Computed values

gas-phase reaction MoOBr2 → MoBr2 + O by optB88-vdW//PBE0-D3(BJ) (remark: not checked against measurements) → molar reaction enthalpy at 298 K 709.9 kJ mol⁻¹
MoO₂Cl₂/β-Mo₂N(001) (mixed Mo/N termination) by detailed balance with unit sticking on RPBE//rev-vdW-DF2 (remark: the same calculation in rev-vdW-DF2 missed its lab check on binding energies) → log10(k_des/s⁻¹) at 200 °C -18.4, log10(k_des/s⁻¹) at 300 °C -11.9, log10(k_des/s⁻¹) at 400 °C -7.4
the reaction Mo(N(CH3)2)4* + O* → Mo(CH3NCH2)(N(CH3)2)3* + OH* on Mo(111) by optB88-vdW//rev-vdW-DF2 (remark: this method puts whole depositions too far uphill) → reaction energy E_rxn, non-interacting separate adsorbates -0.34 eV
amorphous InGaZnO4, O atom (bonded to 2 Ga and 2 Zn; 4.00 Å from the defect) at an O vacancy holding one H (charge -1; as H on metal; the missing O was bonded to 2 In, 1 Ga and 1 Zn; nearest metals Zn at 1.6 Å, Ga at 2.2 Å, In at 2.4 Å, Ga at 3.1 Å and In at 3.3 Å) by r2SCAN meta-GGA (remark: such values missed their lab check; a learned potential made the glass; metals trap two of the electrons, and in HSE06 such forms are almost never as stable as charge +1) → nuclear quadrupole coupling constant C_Q of ¹⁷O -1.76 MHz, electric-field-gradient (EFG) asymmetry η 0.43
Si-terminated Mo₃Si(110) with one Mo atom 4.1 Å below the surface replaced by Ag by RPBE on rescaled rev-vdW-DF2 geometries (remark: the same calculation in rev-vdW-DF2 missed its lab check on pure metals) → energy to replace one molybdenum atom with silver using the elemental solids as reservoirs 2.81 eV
OH/H-terminated Si(100)-(2×1) (one of each per dimer, all OH on the same side of the dimer row), Cl atom (in Cl2MoO2; bonded to Mo; accepting an H bond from O; one of 2 alike) of reacted MoO2Cl2 (inserted into a surface Si-Si bond), coverage 0.85 per nm² by r2SCAN on r2SCAN+rVV10 geometries (remark: other products may be lower; less sure, as electrons probably drifted into a level that the hole pulls down) → Cl Bader charge (core-hole state, incl. hole charge) 0.05 e, screening electrons gained by the adsorbate with the core hole (Bader count, which overstates charge transfer) 0.43
a-Si₃N₄ with an areal density of 4.3 per nm² for NH₂ and 4.3 per nm² for NH, Mo(CO)6 adsorbed on a full inhibitor layer of HCOOH (bound by HCOOH + NH2* → CHO2* + NH3; 4.3 per nm²), 1.16 nm² cell by transition-state theory on optB88-vdW//r2SCAN+rVV10 (remark: not checked against measurements; one patch of a glass that a learned potential made; the slab has a lower form; with estimated vibrations) → Ea(molecular desorption, 250 °C) in the Arrhenius rate law 0.59 eV, log10(k_des/s⁻¹) for molecular desorption at 150 °C 9.3, log10(k_des/s⁻¹) for molecular desorption at 250 °C 10.7, log10(k_des/s⁻¹) for molecular desorption at 350 °C 11.6
single Ca adatom on freestanding graphene with a four-atom hole (one C and its three neighbours) passivated by one H per rim atom (6 rim atoms) by r2SCAN+rVV10 (remark: this method missed its lab check) → E_sheet + E_free atom − E_sheet+atom at the most stable site 2.52 eV, energy at the penetration transition state, referenced to the free atom -2.03 eV, energy change on moving one Ca atom from the bulk to its most stable site -0.29 eV, energy relative to bulk Ca at the transition state for passing through 0.21 eV, energy of the most strongly bound site measured from the adatom state on the pristine sheet -1.33 eV, transition-state energy for passing through the sheet, relative to an adatom on the pristine sheet -0.83 eV
silanol-terminated alpha-cristobalite SiO₂ (101) surface, 4.9 OH nm⁻², all single silanols, etch step (*O)2SiF2 + HF(g) → (*O)SiF3 + *OH (HF breaking the Si-O back bond, with a neighbouring group of the surface as the proton's relay; once the site has reacted with 1 HF), 1.63 nm² cell by rev-vdW-DF2//r2SCAN+rVV10 (remark: not checked against measurements) → reactant adsorption energy before reaction (negative means binding) -0.55 eV, product energy with respect to the separated reactants -0.42 eV
clean InAs(001)-β2(2×4), reaction AsH3(g) → AsH2* + H* (dissociative adsorption) at the two atoms of one dimer (bare As and bare As), the dimer is a top one, 2.96 nm² cell by HSE06-D3(BJ)//r2SCAN+rVV10 (remark: not checked against measurements) → reactant adsorption energy (negative if bound) -0.71 eV, E_rxn (product vs. separated reactants) -0.09 eV
Ba3Al2Sn2 (Immm), r2SCAN structure, axes a < b < c by r2SCAN meta-GGA → ballistic conductance per unit area across the (001) plane 0.0456 ×10¹⁵ S/m², ballistic conductance per unit area across the (100) plane 0.196 ×10¹⁵ S/m², ballistic conductance per unit area across the (010) plane 0.149 ×10¹⁵ S/m², ballistic conductance per unit area across the (110) plane 0.188 ×10¹⁵ S/m², ballistic conductance per unit area across the (101) plane 0.192 ×10¹⁵ S/m², ballistic conductance per unit area across the (011) plane 0.145 ×10¹⁵ S/m²
e + LaBr₃ → Br + LaBr₂+ + 2e (dissociative ionization, gas phase) by r2SCAN-D4//ωB97X-D3(BJ) (remark: not checked against measurements) → thermochemical threshold at 0 K 10.61 eV
HF₂⁻ attack in aqueous solution that breaks the Si–Si bond of SiH(OH)-Si on a (100)-type edge of a ten-atom silicon cage passivated with hydrogen, 3 further explicit waters, etchant at 1 mol/L, associative path by ωB97M-V/SMD//B3LYP-D4 (remark: this method missed its lab check; the vibrations don't confirm a saddle) → electronic energy of the second transition state (Si–Si bond breaking) with respect to the isolated reactants -8.2 kJ mol⁻¹
an adatom of Au on free-standing monolayer GaSe by rev-vdW-DF2 → most stable charge state for EF at midgap 0.00 e
Ni(CH3C(O)CHC(CH2)O)(acac) adsorbed on Si-terminated NiSi2(111), acac: acetylacetonate by rev-vdW-DF2 (remark: this method missed its lab check; some starts fell apart, so it may be short-lived) → E_f (vs. Ni(s), CH₄(g), H₂O(g), H₂(g)) 8.60 eV
reaction RuO(dmpd)* → Ru(dmpd)* + O* on Ru(10-15), dmpd: 2,4-dimethylpentadienyl by rev-vdW-DF2 (remark: this method missed its lab check; the barrier may be too low, as DFT didn't follow the whole path) → reaction barrier measured from the adsorbed reactant 0.40 eV
single oxygen atom on an unsupported h-BN monolayer missing one nitrogen atom, the relaxed defect's two sides differ, and one is called the upper by HSE06-D3(BJ) on r2SCAN+rVV10 geometries (remark: barely checked against measurements) → E_bind at the global-minimum site (free-atom reference, bound states positive) 9.29 eV, energy relative to ½ O2 (at its deepest site) -6.61 eV, energy relative to an adatom on the pristine sheet (at its deepest site) -7.90 eV
free-standing ZrO₂ slab (parent phase: monoclinic P21/c, orientation: (100), cation layers: 3), bare by r2SCAN+rVV10 (remark: not checked against measurements; the k-mesh can miss a band edge) → ionization potential (IP) at the face with the higher vacuum level 6.91 eV, ionisation energy I measured to the lower of the slab's two vacuum levels 5.73 eV, electron affinity of the surface with the higher vacuum level 3.59 eV, electron affinity (E_vac − EC), lower-E_vac surface 2.41 eV, calculated electronic band gap (counting any surface states) 3.3 eV
one gallium atom on an unsupported 1H-phase NbS₂ monolayer with one sulfur vacancy on the upper side by r2SCAN+rVV10 on rev-vdW-DF2 geometries (remark: this method missed its lab check; noisy, as this method makes the sheet falsely magnetic) → energy at the penetration transition state, referenced to the free atom 0.20 eV, transition-state energy for passing through the sheet, relative to an adatom on the pristine sheet 3.43 eV
otherwise H-covered 4H-SiC(000-1) with bilayer steps, reaction SiH3* → SiH2* + H* (decomposition of an adsorbed fragment; the group's H moves to a surface Si atom that is two bonds from its site) at two neighbouring atoms of a step's edge (Si-SiH3 and bare Si), 2.62 nm² cell by ωB97M-V//r2SCAN+rVV10 (remark: not checked against measurements) → net energy change on reaction, ΔE -0.15 eV
Na + La system (two neutral atoms in free space), lowest electronic state found, the interaction energy over the bare nuclei's repulsion by scalar-relativistic r2SCAN (remark: not checked against measurements; r2SCAN's free La atom has a configuration that isn't the lowest in CCSD(T)) → screening function φ(1.5 Å) 0.00329, screening function φ(1.6 Å) 0.00252, screening function φ(1.8 Å) 0.00141, screening function φ(2 Å) 0.000767, screening function φ(2.2 Å) 0.000402, screening function φ(2.4 Å) 0.000181
the gas-phase ion-pair formation e⁻ + Mo(O)EtCl → MoOCl⁻ + C2H5⁺ + e⁻ by B2GP-PLYP-D3(BJ)//ωB97X-D3(BJ) (remark: not checked against measurements; a ground state's spin is unsure) → thermochemical threshold at 0 K 9.37 eV
N_O in amorphous In-Ga-Zn-O (In:Ga:Zn = 1:2:1), mean over 4 sites with 1 In + 2 Ga + 1 Zn around the defect's anion, Fermi level at the conduction band minimum, against ½N2 and ½O2 by HSE06 hybrid DFT (remark: a learned potential made the glass; not checked against measurements, and a related check on crystals missed) → charged-state formation energy (q = -1) 3.48 eV
h-BN (P63/mmc), Au on B's site by r2SCAN+rVV10 → dNN(Au–N) at q = -2 2.16 angstrom, Au dopant offset from the lattice site at q = -2 1.31 angstrom